First-principles data

- NiPt8Cu2 in C2/m: r2SCAN meta-GGA saturation magnetic polarisation J_s 0.14 T, DOS spin polarization at E_F -17 %
- tetragonal K2MnBr4Cl2 in I4/mmm, tetragonal: r²SCAN+U+rVV10 Mn quadrupolar coupling constant C_Q (absolute value) 11.7 MHz, highest nuclear quadrupole resonance frequency of manganese 3.51 MHz, electric field gradient V_zz at Br 40.7 ×10²¹ V/m², EFG asymmetry parameter η at the Br site 0.04, Br quadrupolar coupling constant C_Q (absolute value) 304 MHz, highest nuclear quadrupole resonance frequency of bromine 152 MHz
- tetragonal Ni2PtSb in P4/mmm, tetragonal: r2SCAN meta-GGA DOS(E_F) 0.48 per eV per atom
- CeYH2Br4 in P-6m2: r²SCAN+rVV10 n(Br 4p) per atom summed over filled states 5.3, mean energy of the filled bromine 4p states measured from the valence band edge -3.85 eV
- hexagonal Ba3MgPt2O9 in P6_3/mmc, hexagonal: r2SCAN meta-GGA total magnetic moment per atom 0.1 Bohr magnetons per atom
- monoclinic CsAuSiSe3 in C2/m, monoclinic: r²SCAN+rVV10 shifted to the HSE06 gap refractive index at 589 nm in a direction 6° from the a axis 2.24, n_b(589 nm) 2.35, n(589 nm) nearly ⊥ ab 2.52
- monoclinic C10H11MnO3 in P2_1/m, monoclinic: r²SCAN+rVV10 elastic constant C44 4.3 GPa, elastic constant C55 8.4 GPa, elastic constant C66 8.8 GPa, elastic constant C15 2.8 GPa, elastic constant C25 -0.6 GPa, elastic constant C35 1.6 GPa
- monoclinic Hf2ON2 in C2/m, monoclinic: r2SCAN meta-GGA E_coh with spin-orbit coupling 7.28 eV atom⁻¹
- tetragonal K3Ag2Cl6 in I4/mmm, tetragonal: r²SCAN+rVV10 unscreened Drude ħω_p 2.20 eV, minimum unscreened plasma energy over polarizations 0.02 eV, lowest plasmon energy 1.49 eV, interband threshold energy E_ib 0.56 eV, width of the transparency window above the plasmon 0.58 eV, fraction of incident sunlight absorbed by an opaque specimen 79 %
- rhombohedral CuNbO3 in R-3, rhombohedral: r²SCAN shifted to the HSE06 gap zero-frequency electronic refractive index 2.74, high-frequency dielectric constant ε_∞ 7.49, index of refraction at 589 nm 3.25, optical anisotropy Δn in the long-wavelength limit 0.227, Δn at 589 nm 0.281, optical absorption edge at 1 μm⁻¹ (direct transitions only) 2.41 eV
- rhombohedral SrNb2V2O11 in R-3m, rhombohedral: r2SCAN meta-GGA effective hole mass parallel to the ab plane 1.5 mₑ
- tetragonal FrSrAs in P4/nmm, tetragonal: r²SCAN+rVV10 shifted to the HSE06 gap zero-frequency electronic refractive index 2.49, high-frequency dielectric constant ε_∞ 6.20, index of refraction at 589 nm 3.09, optical anisotropy Δn in the long-wavelength limit 0.058, Δn at 589 nm 0.135, optical absorption edge at 1 μm⁻¹ (direct transitions only) 1.99 eV
- tetragonal LaPtPO in P4/nmm, tetragonal: HSE06 hybrid DFT calculated E_g (with SOC) 0.00 eV
- Sc3NiAl2 in P4/mmm: r2SCAN meta-GGA Sc–Ni nearest-neighbor distance 2.74 angstrom, Sc–Al nearest-neighbor distance 2.92 angstrom
- monoclinic TcSO6F in P2_1/c, monoclinic: r²SCAN+rVV10 bulk-to-shear modulus ratio 1.14, longitudinal sound velocity 3.14 km s⁻¹, shear-wave speed c_s 2.00 km s⁻¹, average sound velocity 2.19 km s⁻¹, T_Debye 277 K, minimum lattice contribution to the thermal conductivity 0.71 W/m·K
- tetragonal Ba2Pd4InAs3 in P-4m2, tetragonal: r2SCAN meta-GGA dip position in the reflection spectrum 470 nm, dip reflectivity R_dip 24 %
- tetragonal AuInCl4 in I-4, tetragonal: r²SCAN+rVV10 ΔE_f -0.9 eV atom⁻¹
- monoclinic KBaBiPoO6 in P2_1/m, monoclinic: r2SCAN meta-GGA CIELAB lightness L* 43, CIE a* -3, yellowness (b*) 3, chroma C* 4
- SrPt3Ge2 in P6/mmm: r2SCAN meta-GGA ρλ along the worst axis 14.8 ×10⁻¹⁶ Ω m²
- K2Sr2USe6 in C2/m: r²SCAN+rVV10 calculated direct gap E_g^dir 0.92 eV, calculated E_g (with SOC) 0.77 eV
- orthorhombic Hf3Ti2Zn3 in Immm, orthorhombic: r2SCAN meta-GGA N(E_F) with SOC 0.51 per eV per atom, E_coh with spin-orbit coupling 4.15 eV atom⁻¹
- monoclinic Ba3GaSb in C2/m, monoclinic: r2SCAN meta-GGA ⟨μ_spin(Ga)⟩ within atomic spheres 0.08 μB
- tetragonal Sc5CuAg4 in P4/mmm, tetragonal: r2SCAN meta-GGA bulk modulus K 90 GPa
- tetragonal ZrPd5Al4 in P4/mmm, tetragonal: r2SCAN meta-GGA n(Zr 4d) per atom summed over filled states 3.0, barycentre of the filled part of the Zr 4d band referenced to the Fermi energy -1.96 eV, n(Pd 4d) per atom summed over filled states 9.3, barycentre of the filled part of the Pd 4d band referenced to the Fermi energy -4.05 eV, n(Al 3p) per atom summed over filled states 2.2, barycentre of the filled part of the Al 3p band referenced to the Fermi energy -4.27 eV